Computed values

When neutral V<sub>Zr</sub> in Zr<sub>5</sub>CuSn<sub>3</sub> (space group No. 193) (at (0.26, 0, 0.25), Wyckoff 6g, in the Zr-rich regime) is calculated with r2SCAN, the formation energy before relaxation is 3.16 eV and the total moment difference (final − initial) is 0.0 μ_B.

When neutral V<sub>Ca</sub> in Ca<sub>2</sub>RuIrO<sub>6</sub> (space group No. 12) (Ca-rich) is calculated with r2SCAN, the formation energy before relaxation is 7.38 eV and the total moment difference (final − initial) is 0.2 μ_B.

When neutral V<sub>B</sub> in ScFeB<sub>4</sub> (space group No. 55) (Wyck. 4h, x/a = 0.11, y/b = 0.55, z/c = 0.5, B-rich chemical potentials) is calculated with r2SCAN, the formation energy before relaxation is 2.21 eV and the total moment difference (final − initial) is 0.0 μ_B.

When neutral V<sub>Al</sub> in D019 YAl<sub>3</sub> (Al-rich) is calculated with r2SCAN, the formation energy before relaxation is 1.76 eV.

When a neutral Tl vacancy in TlBiTe2 (space group R-3m) (Tl-rich) is calculated with r²SCAN+rVV10, the formation energy before relaxation is 1.12 eV.

When neutral V<sub>Pt</sub> in La<sub>3</sub>Ni<sub>2</sub>Pt<sub>2</sub>Ge<sub>4</sub> (space group No. 71) (Pt-rich) is calculated with r2SCAN, the formation energy before relaxation is 2.09 eV and the total moment difference (final − initial) is 0.0 μ_B.

We ran r2SCAN on neutral V<sub>Sn</sub> in L12 Pt<sub>3</sub>Sn (space group No. 221) (Sn-rich) and found that its formation energy before relaxation is 2.56 eV and its total moment difference (final − initial) is 0.0 μ_B.

We ran r2SCAN on neutral V<sub>Cu</sub> in CuZn<sub>2</sub>AlS<sub>4</sub> (space group No. 121) (Cu-rich) and found that its formation energy before relaxation is 1.10 eV.